Simulation summary

We ran LDA+U on AsCuGa2S2 [I-4m2, No. 119] and found that its V/N is 19.2 Å³/atom.
When Y2Cl3I3 [P-6] is calculated with r2SCAN meta-GGA (remark: doubtful: it relaxed to a cell whose proportions differ from the given one's by over 8%), the frequency of the lowest Γ-point optical mode (negative values denote imaginary frequencies) is 32.12 cm^-1, the mean clamped-ion dielectric constant is 3.750, the mean long-wavelength refractive index is 1.937 and the signed birefringence (nε − nω) is 0.254.
When Sn2Si3C4Ge [P3m1] (-0.5% uniaxial strain along [11-20]) is calculated with r2SCAN meta-GGA, the density of states within about 0.2 eV of the Fermi energy is 0.091 states/eV per atom, the elastic strain energy is 0.280 meV per atom and the σ (uniaxial, tension positive) is -1.250 GPa.
When Al2As2Ca [R-3m, No. 166] is calculated with N12-SX, the calculated direct band gap is 1.746 eV and the hole effective mass (harmonic mean over directions) is 0.195 m_0.
We ran DFT (PBEsol) on Sc2TiN [Immm] (on the lattice of Sc2ZrN) and found that its density of states within about 0.2 eV of the Fermi energy is 0.938 states/eV per atom and its average Fermi velocity is 2.183 10⁵ m/s.
We ran MS0 on Br6GePbTl2 [R3, No. 146] and found that its CBM effective mass is 0.41 m_0.
We ran r2SCAN meta-GGA on Cu2GaInSe4 [I-4, No. 82] and found that its ω_max(Γ) of the simulation cell is 308.9 cm^-1 and its energy of mixing ΔE_mix (reference states: CuInSe2 and CuGaSe2, both in space group I-42m) is -4.846 meV per atom.
When sodium chloride [Cmcm, No. 63] is calculated with HSE06@PBE, the calculated E_gap is 5.98 eV. When NaCl (Fm-3m) is measured, the band gap is 8.97 eV.